Calculated properties

a-C:H network whose H atomic fraction is 36% (represented by C$_{96}$H$_{54}$), one NH3 molecule, bottleneck of a single cell, C17 ring, center 1.54 Å from nearest unperturbed host atom, min. contact H–H 1.67 Å by transition-state theory on r²SCAN+rVV10 (remark: not checked against measurements; the glass is a bond-switching model; may hold only below about 10^4 Pa; for the intact gas, which may also react with the glass; uncertain by an order of magnitude or more; a real film may be far more permeable) => log₁₀ gas permeability in mol·m/(m²·s·Pa), that cell, dilute limit, 25 °C -47.8
the reaction NCCN* → CCN* + N* on Ir(211) by harmonic transition-state theory on rev-vdW-DF2 (remark: this method missed its lab check on barriers) => log10 of the rate constant of the forward reaction in s⁻¹ at 200 °C 7.4, log10 of the rate constant of the forward reaction in s⁻¹ at 300 °C 8.4, log10 of the rate constant of the forward reaction in s⁻¹ at 400 °C 9.1, 300 °C reverse rate constant per site at unit coverages, log10(k/s⁻¹) 0.4
LiPtAl$_2$ in Fm-3m, r2SCAN-relaxed structure by HSE06 + Boltzmann transport with a constant mean free path (remark: not checked against measurements) => transverse orbital magnetoresistance Δρ/ρ at Bλ = 100 T nm (averaged over three axes) 0.53 %, transverse orbital magnetoresistance Δρ/ρ at Bλ = 1000 T nm (averaged over three axes) 18 %, orbital Δρ/ρ (B ∥ I, three-axis average, Bℓ = 100 T nm) 0.43 %, orbital Δρ/ρ (B ∥ I, three-axis average, Bℓ = 1000 T nm) 15 %
gas-phase dissociative electron attachment e⁻ + SiH(OMe)2 → SiH(OMe)⁻ + OCH3 by PBE0-D3(BJ)//ωB97X-D3(BJ) (remark: not checked against measurements) => thermochemical threshold at 0 K 2.78 eV
atomic chlorine on cubic fluorite CoSi$_2$(110) at a coverage of one adatom per cell, 120 Å² surface supercell by PBEsol + Boltzmann transport (remark: the same calculation in r2SCAN missed its lab check on pure metals; the bare face reconstructs in this cell) => 1 − p, with p the Fuchs specularity parameter (0 for specular reflection) 0.513, (ρ$_{film}$ − ρ$_0$)·t/2 for a thick film with two identical surfaces, averaged over current directions 8.71 μΩ cm nm, thickness-normalised excess resistivity Δρ·d for one surface of a thick film, current in the [1-10] direction 7.31 μΩ cm nm, thickness-normalised excess resistivity Δρ·d for one surface of a thick film, current in the [001] direction 10.12 μΩ cm nm, cross section for diffuse scattering per defect 25.2 Å², ρt (defective) − ρt (clean), scaled to an areal defect density of 1 nm⁻² 4.28 μΩ cm nm
Ti(C$_2$H$_4$)Br$_3$* → TiBr$_3$* + C$_2$H$_4$* on Al-terminated γ-TiAl(110) by RPBE//rev-vdW-DF2 (remark: the top lies below the separated reactants or products) => activation energy from the adsorbed reactant 0.50 eV
monoclinic P21/c Hf$_{0.5}$Zr$_{0.5}$O$_2$ with uncompensated V_O on 3.12% of the O sites, coherent with the (111) plane of the polar phase at +2% biaxial strain, in its own most stable orientation, one SQS supercell (Hf$_{16}$Zr$_{16}$O$_{62}$) by r²SCAN+rVV10 => V per cation 33.42 Å³, mean biaxial stress (tension positive) -1.9 GPa
Al-doped monoclinic ZrO$_2$ (P21/c) with Al on 6.25% of cation sites and charge-compensating vacancies on 1.56% of O sites, coherent with the (001) plane of the polar phase at +3% biaxial strain, in its own most stable orientation, one SQS supercell (Zr$_{30}$Al$_2$O$_{63}$) by r²SCAN+rVV10 => effective coordination number (ECN) of Al 5.0, mean bond length around Al 1.914 Å, effective coordination number (ECN) of Zr 6.4, mean bond length around Zr 2.136 Å, effective coordination number (ECN) of O 3.2, mean bond length around O 2.122 Å
the gas-phase dissociation CH3OO → OCH3 + O, parent molecule: methylperoxyl radical by CCSD(T)//ωB97X-D3(BJ) (remark: not checked against measurements) => BDE at 0 K 2.53 eV
SiCl adsorbed on Si-terminated Mo3Si(110) by rev-vdW-DF2 => net QTAIM charge on the adsorbate -0.21 e, ΔWF on adsorption, 1.35 nm² per adsorbate 0.22 eV, maximum harmonic vibrational wavenumber of the adsorbate 566 cm⁻¹
InAl$_7$N$_8$ in Cm, boron-for-nitrogen substitution, atomically ordered alloy, substitution at the 2a Wyckoff site, 4 neighbouring Al atoms, average site–Al distance 1.94 Å by DD-RSH-CAM => PL band width W(300 K) for electron capture by the +1 state 0.60 eV
an O vacancy in amorphous Ga-Zn oxide (Ga:Zn = 1:2), 156-atom sample no. 2, Fermi level at the conduction band minimum, against ½O2 by HSE06 (relaxed in HSE06) (remark: a learned potential made the glass; not checked against measurements) => lowest defect formation energy over all sites, charge state +2 2.73 eV
formation of SiH* and dmap* from SiHOCH(CH$_2$N(CH$_3$)$_2$)(CH$_3$)* on the Ni-terminated (100) facet of δ-Ni$_2$Si (indexed with b < a < c), dmap: 1-dimethylamino-2-propoxide by rev-vdW-DF2 (remark: this method missed its lab check) => activation energy from the adsorbed reactant 0.90 eV
Si(100)-(2×1), with one Cl on each dimer atom versus amorphous SiO2 with 4.1 OH per nm², initial uptake of SiH3Cl with no inhibitor, precursor at 10 Pa by transition-state theory on optB88-vdW//r²SCAN+rVV10 (no better than guessing on published processes) (remark: r2SCAN+rVV10 missed its lab check on sticking probabilities; first steps on ideal surfaces, not a film's selectivity; one patch of a glass that a learned potential made; the limits are for a further step that takes 1 s or no time; the slab has a lower form; this approach missed its lab check on selectivity) => lower-bound log10 uptake selectivity (rate on Cl-terminated Si over rate on SiO$_2$) at 400 °C -20.7, lower-bound log10 uptake selectivity (rate on Cl-terminated Si over rate on SiO$_2$) at 500 °C -19.8, lower-bound log10 uptake selectivity (rate on Cl-terminated Si over rate on SiO$_2$) at 600 °C -19.0, log₁₀ of the Cl-terminated Si to SiO$_2$ uptake-rate ratio at 400 °C (upper limit) -5.3, log₁₀ of the Cl-terminated Si to SiO$_2$ uptake-rate ratio at 500 °C (upper limit) -4.6, log₁₀ of the Cl-terminated Si to SiO$_2$ uptake-rate ratio at 600 °C (upper limit) -4.0
beta-Si$_3$N$_4$, carbon-for-silicon substitution paired with a vacant silicon site, q = 0, S = 1, approximate C1 symmetry by r²SCAN on HSE06 geometries (remark: the ground state is unsure) => summed spin population Σρ(C) 0.00 electrons, summed spin population Σρ(N) 1.97 electrons, summed spin population Σρ(Si) 0.03 electrons
bare RuAl(110), surface Ru atom (bonded to 6 Al and 4 Ru, and to S of the adsorbate; 0.1 Å above the adsorbate-free surface's top heavy atom; one of 2 alike) beside intact adsorbed MeSH, coverage 1.00 per nm² by RPBE ΔSCF on r²SCAN+rVV10 geometries (remark: its lab check passed, but had no case like this; its calibration, in a metal, may not carry over; at best metastable, as a reacted form is lower) => E$_B$(Ru 3d5/2) (E$_F$ = 0, calibrated to one experimental line) 278.91 eV
bixbyite In2O3 in Ia-3, Al on In's site, charge +1, spin 1/2, on the In site with 6 O at a mean 2.19 Å, about C2 symmetry, nucleus: Al with 6 O at 1.93 to 2.00 Å, part of the defect, 1.93 Å from the atom with the most spin by HSE06 (remark: the sign means little, as η is near 1) => ²⁷Al nuclear quadrupole coupling constant (NQCC) 2.35 MHz, EFG asymmetry parameter η 0.91
diamond cubic Si, substitutional aluminum dopant paired with a substitutional gold dopant, net spin moment: 1 μB for charge +1, 2 μB for charge 0 by DD-r²SCAN (remark: the spin is unsure; such values missed their lab check) => PL band width W(0 K) for electron capture by the +1 state 0.08 eV, free-to-bound emission linewidth at 0 K (hole capture in charge state 0) 0.05 eV
H-covered Si$_{0.5}$Ge$_{0.5}$(100) surface (2×1, 1 H on each dimer atom), etch step (*Ge)2(*SiH)GeH + Br(g) → (*Ge)2(*SiH)Ge• + HBr(g) (Br• taking H), lateral cell size: 1.22 nm² by HSE06-D3(BJ)//r²SCAN+rVV10 (remark: not checked against measurements; one random arrangement of the alloy) => energy required to desorb the volatile reaction product 0.33 eV
methylated amorphous SiO2 (a model of SiOCH), with 2.8 Si-CH3 and 1.4 OH per nm², carrying the product of O-H* + RuCp2 → O-Ru(C5H5)* + CpH, reaction Ru(C5H5)* + H2 → RuH(C5H5)* + H* (with that H on an atom that held the fragment), 1.45 nm² cell by r²SCAN+rVV10 (remark: not checked against measurements; one patch of a glass that a learned potential made; the slab may have a lower form) => barrier height measured from the adsorbed state 0.98 eV, E$_{TS}$ − E(separated reactants) 0.48 eV, energy change of reaction from isolated reactants to adsorbed products 0.38 eV
amorphous HfO$_2$ with 6.7×10¹⁴ F atoms/cm², reaction Hf* + 4 F* + 2 SiCl4(g) → Hf vacancy + HfF2Cl2(g) + 2 SiFCl3(g) at a top Hf atom (originally bonded to 5 F and 1 O), in-plane supercell area: 1.19 nm2 by r²SCAN+rVV10 (remark: this method missed its lab check on which materials etch; one patch of a glass that a learned potential made; the surface is metastable, as it has a lower form) => total reaction energy per atom removed 3.60 eV
surface-mediated loss of the N(CH$_3$)$_2$ ligand, Ti(N(CH$_3$)$_2$)* → Ti* + N(CH$_3$)$_2$*, on N/Ti-terminated TiN(100) by harmonic transition-state theory on rev-vdW-DF2 (remark: this method missed its lab check on barriers; an earlier saddle may be higher) => log10 of the rate constant of the forward reaction in s⁻¹ at 200 °C -1.1, log10 of the rate constant of the forward reaction in s⁻¹ at 300 °C 1.3, log10 of the rate constant of the forward reaction in s⁻¹ at 400 °C 3.0, 300 °C reverse rate constant per site at unit coverages, log10(k/s⁻¹) 11.1
a-SiCN:H (39 at.% H, Si$_{36}$N$_{22}$C$_{28}$H$_{54}$), reaction Si-C + H2 → Si-H + H-C of one molecule with one Si-C bond, for one 1.92 Å Si–C bond selected for low transition-state energy, attacked Si coordinated by 2 N and 2 C, leaving C by 1 H and 3 Si, at 93°, 102° and 146° to the breaking bond by PBE0-D3(BJ) on r²SCAN+rVV10 geometries (remark: barely checked against measurements; the glass is a bond-switching model; other bonds change too; probably about 0.2 eV too low, to judge by coupled cluster on molecules) => relative TS energy ΔE$_{TS}$ (w.r.t. the gas-phase reactant and guest-free glass) 1.72 eV, reaction barrier measured from the molecule's most stable state beside the bond 1.86 eV
amorphous Ta2O5 with 4.7 OH per nm², reaction O-H* + MoO2Cl2 → O-MoO2Cl* + HCl at a full inhibitor layer of butanethiol (bound by BuSH + OH* → C4H9S* + H2O; 3.1 per nm²), 1.27 nm² cell, gas at 10 Pa by transition-state theory on r²SCAN+rVV10 (remark: not checked against measurements; one patch of a glass that a learned potential made; the slab has a lower form; with estimated vibrations) => log10(r$_{net}$ / s⁻¹) per site at 250 °C, competing reactions neglected -1.4, log10(r$_{net}$ / s⁻¹) per site at 400 °C, competing reactions neglected -1.5, log10(r$_{net}$ / s⁻¹) per site at 550 °C, competing reactions neglected -1.5
amorphous porous organosilicate (SiCOH) with a 2:3 molar ratio of methyl groups to silicon (Si$_{27}$C$_{18}$O$_{45}$H$_{54}$ structural model), one Xe atom, at the TS, bottleneck of one cell, d(center–nearest atom) = 2.54 Å in the unperturbed host, guest–host d$_{min}$ = 2.84 Å for Xe···H by r²SCAN+rVV10 (remark: the glass is a bond-switching model) => harmonic wavenumber ν̃ of the highest-frequency guest mode in a rigid glass matrix 70 cm⁻¹, 2nd largest harmonic wavenumber of the guest species with the host immobilized 40 cm⁻¹
electron-impact ion-pair formation from gas-phase MoO(OH)$_2$ giving Mo(OH)$_2$⁺ and O⁻ by CCSD(T)//ωB97X-D3(BJ) (remark: not checked against measurements; some of this molecule's thresholds have a large triples correction; a ground state's spin is unsure) => thermochemical threshold at 0 K 12.44 eV
thermally activated ALD of PtSi using PtCl2(CO)2/SiH3Cl cycles on PtSi(011) terminated by silicon (cell edges b < a < c), doses: 10 Pa for 2 s then 100 Pa for 10 s, with 5 s purges by a mean-field microkinetic model on optB88-vdW//rev-vdW-DF2 (worse than guessing on published processes) (remark: this model missed its lab check; growth from the precursor alone may be false; the model has no sink for the precursor's carbon, so any that stays limits growth; some by-products' volatility is assumed; saturation is unsure, as dense layers rebuild the surface; no growth of PtSi, with solid C favoured; that may be false, as this functional puts deposition too far uphill) => net Pt growth per cycle at 100 °C 0.00 atoms/nm², net Si growth per cycle at 100 °C 0.00 atoms/nm²
SiI$_2$* → SiI* + I* on the Si-terminated tetragonal WSi$_2$(112) surface by harmonic transition-state theory on optB88-vdW//rev-vdW-DF2 (remark: the same calculation in rev-vdW-DF2 missed its lab check on barriers; the saddle is mainly another motion than the bond's breaking) => 300 °C reverse rate constant per site at unit coverages, log10(k/s⁻¹) 8.9, log10 of the reactive sticking coefficient at 300 °C 0.0
AlN (10-10) face with all top aluminum sites singly occupied by NH$_2$ and all top nitrogen sites singly occupied by hydrogen, Cl atom (in AlClH2N; bonded to Al; accepting 2 H bonds from N) of the adsorbed product of the step N-AlMeCl* + NH3 → N-AlCl(NH2)* + CH4 (earlier: AlMe2Cl monomer binds at N-H and loses Me as CH4), surface coverage 1.08 nm⁻² by r²SCAN on r²SCAN+rVV10 geometries (remark: the product may have lower forms) => Bader effective charge of chlorine in the ground state -0.83 e, net Bader charge of the core-ionized chlorine atom, core-hole charge included -0.02 e, adsorbate Bader electron gain in the core-hole state (overstates charge transfer) 0.17
an O vacancy near the interface of amorphous Al2O3 on amorphous In3GaZn2O8, 5.2 Å into the amorphous In3GaZn2O8 from interface 2, at a site bonded to 2 In + 2 Zn by HSE06 (remark: one site in one model; this method missed its lab check) => isotropic 67Zn hyperfine splitting constant of the atom bearing the most spin density, in the +1 charge state 236.8 MHz
surface reaction CH$_2$NH(a) → CH$_2$N(a) + H(a) on the N termination of ε-TaN(10-11) by harmonic transition-state theory on rev-vdW-DF2 (remark: this method missed its lab check on barriers) => log10 of the rate constant of the forward reaction in s⁻¹ at 200 °C -1.1, log10 of the rate constant of the forward reaction in s⁻¹ at 300 °C 1.4, log10 of the rate constant of the forward reaction in s⁻¹ at 400 °C 3.2, 300 °C reverse rate constant per site at unit coverages, log10(k/s⁻¹) -2.8, log10 of the reactive sticking coefficient at 300 °C 0.0
InGaZnO$_4$ (amorphous, low density, 4.75 g/cm³), O atom (neighbours Zn at 1.94 Å (which has 4 O), In at 2.05 Å (4 O), In at 2.14 Å (5 O); 2.69 Å from the defect) at an O vacancy holding one H (charge +1; as H on metal; the missing O was bonded to 3 In; nearest metals In at 2.0 Å, In at 2.2 Å, In at 2.3 Å, Ga at 3.2 Å and Zn at 3.6 Å) by LAK ΔSCF on r²SCAN geometries (remark: not checked against measurements; a learned potential made the glass; without the cell's charged background, about 0.2 eV higher per unit of positive charge) => O 1s core-level binding energy shift relative to the O average in the defect-free film -0.05 eV